(101)-oriented α-cristobalite SiO2 with a single-silanol surface concentration of 4.9 × 10¹⁴ cm⁻², C atom (in C2H7NSSb; bonded to 3 H and N; one of 2 alike) of the adsorbed product of the step O-Sb(NMe2)2* + H2S → O-Sb(NMe2)(SH)* + HNMe2 (earlier: Sb(NMe2)3 binds at O-H and loses NMe2 as HNMe2), adsorption density 0.61 nm⁻²
functional: r²SCAN+rVV10
remark: the product may have lower forms
smallest bond length d(C–H): 1.09 Å
max. C-H bond distance: 1.10 Å
bonded C–N distance: 1.47 Å
perpendicular height above the outermost heavy atom of the adsorbate-free substrate: 2.3 Å